First-principles data

formula	space group	case	theory	remark	result
CsRbTe	P4_2/mmc	-	PBEsol	-	incompressibility 12 GPa
TiPdCuIn	F-43m	-	PBEsol	-	heat of formation -0.39 eV per atom
MoRuIrO6	P3m1	under biaxial strain of +1% in the (0001) plane, other dimensions fixed	PET-OMat-S (machine-learned potential)	-	E_strain 3.619 meV/atom; ⟨σ∥⟩ (tension positive) 5.754 GPa
Be4CdTe5	I-4m2	-	HISS	-	elastic tensor component C13 40.92 GPa; elastic tensor component C33 99.52 GPa; elastic tensor component C44 41.69 GPa; ν_VRH 0.247; longitudinal wave speed cL in a polycrystal 4.446 km/s; S-wave velocity of the polycrystalline material 2.577 km/s
CuInSn	F-43m	-	PBEsol	-	wavenumber of the lowest-lying optical phonon at the Brillouin zone centre (negative if imaginary) 120.6 cm⁻¹; electron-phonon mass enhancement parameter λ 0.415; electronic mean free path at T = 300 K 13.39 nm
WAs2	P-6m2	-	r2SCAN	-	density 9.633 g/cc; avg. NN distance rNN 2.464 angstrom; unit cell dimension a 3.486 angstrom; unit cell dimension c 5.466 angstrom; mean W-site bond distance (CN = 6) 2.519 angstrom
ZrTi2N3	P4/mmm	-	PET-OMat-S (machine-learned potential)	-	heat of formation -1.74 eV per atom
Ru4Al3In9	P1	-	SevenNet-l3i5 (machine-learned potential)	without LO-TO splitting	ω_max(Γ) 341 cm⁻¹
Sc2N	R-3m	-	vdW-DF-cx	-	mean atomic volume 15.7 Å³/atom
Ba2RhVO6	Fm-3m	-	r2SCAN	without LO-TO splitting	ω_max(Γ) 708 cm⁻¹
eta-AuSn4	Ccce	+1.6% [001] uniaxial strain	HSE06	without LO-TO splitting	ω_max(Γ) 139 cm⁻¹
MgV2O6	C2/m	-	HSE06	doubtful: the cells may differ in a second way, such as a distortion that only some of them made, so their differences needn't come from the stated change	calculated bandgap 4.13 eV
Ag2Al	Fm-3m	-	r2SCAN	without LO-TO splitting	ω_max(Γ) 260 cm⁻¹
Sc3Si2	P4/mbm	-	HSE06	-	heat of formation -0.81 eV per atom
CsAcSeTe	R3m	-	r2SCAN	-	unit cell dimension a 4.759 angstrom; unit cell dimension c 26.11 angstrom; density 5.510 g/cc; avg. NN distance rNN 3.357 angstrom
Ag2GeTe2S	Cmc21	-	PBEsol	-	mean atomic volume 27.0 Å³/atom
Al3GaSnAs2Se	Cm	-	PBEsol	-	longitudinal wave speed cL in a polycrystal 4.885 km/s; S-wave velocity of the polycrystalline material 2.718 km/s; θD from elastic constants 309.4 K
KInS2	R3m	-	PBEsol	-	wavenumber of the lowest-lying optical phonon at the Brillouin zone centre (negative if imaginary) 94.01 cm⁻¹; orientationally averaged electronic relative permittivity εr,∞ 5.611; αV/3 (300 K) 16.67 ×10⁻⁶ K⁻¹; α⊥c(300 K) 14.23 ×10⁻⁶ K⁻¹; c-axis coefficient of thermal expansion (CTE) at 300 K 21.54 ×10⁻⁶ K⁻¹; Grüneisen parameter at 300 K 1.447
In3AlSb2As2	Pmm2	-	LDA	-	mean atomic volume 29.4 Å³/atom
TiNbVW	F-43m	-	OFR2	-	density of states within about 0.2 eV of the Fermi energy 1.666 states/eV per atom; Fermi velocity averaged over the Fermi surface 3.762 10⁵ m/s
La4Te2Se2H3F	Cm	-	PBEsol	-	orientationally averaged electronic relative permittivity εr,∞ 8.708; long-wavelength index of refraction (isotropic average) 2.951
Ga5AlN6	Cmmm	-1% biaxial strain in the (001) plane	r2SCAN	-	εs 43.5
TiMnRhPb	F-43m	-	SCAN	doubtful: so small a gap may close between the k-points	calculated bandgap 0.03 eV
Tl2SiSe3	P-1	ε_biax = -0.8% in the (001) plane	HSE06	-	mean atomic volume 31.1 Å³/atom